Simulation summary

- antipolar orthorhombic (Pbca) HfO2 with Al on 3.12% of the cation sites and V on 3.12% of the cation sites, stress-free, one quasi-random Hf30AlVO64 cell: r2SCAN (remark: not checked against measurements) ΔE relative to the polar Pca2_1 phase -2.5 meV per formula unit
- La-doped monoclinic HfO2 (P21/c) with 6.25% of cation sites doped, charge-compensating O vacancies on 1.56% of O sites and uncompensated O vacancies on a further 1.56%, 0 GPa, Hf30La2O62 quasirandom supercell, single configuration: r2SCAN+rVV10 (remark: not checked against measurements) ΔE relative to the polar Pca2_1 phase -17.8 meV per formula unit